At the r2SCAN meta-GGA level, Lu substituting for Hf (12-fold site) in a sheet of HfSTe (1 in 12) shows a lattice constant a of 3.767 Å, a lattice constant b of 6.648 Å, a height between the outermost atoms of 3.825 Å, a mean distance from the doped site to its 2 nearest neighbours of 2.653 Å and a change in area per atom of 0.726 %. At the r2SCAN meta-GGA level, Ca2LaNi in P4mm shows a lattice constant a of 3.586 Å, a lattice constant c of 9.653 Å, a density of 3.715 g/cm³, a mean distance to the nearest neighbour of 3.143 Å and a shortest distance between two atoms of 2.930 Å. At the r2SCAN meta-GGA level, Mn substituting for Fe in bcc Fe in Im-3m (1 in 32) shows a lattice constant a of 2.872 Å, a mean distance from the doped site to its 8 nearest neighbours of 2.526 Å and a change in volume per atom of 0.796 %. According to GGA-PBEsol, PbSnSe₂ in #129 has a lattice constant a of 4.250 Å, a lattice constant c of 12.07 Å, a density of 7.366 g/cm³, a mean distance to the nearest neighbour of 2.976 Å and a shortest distance between two atoms of 2.956 Å.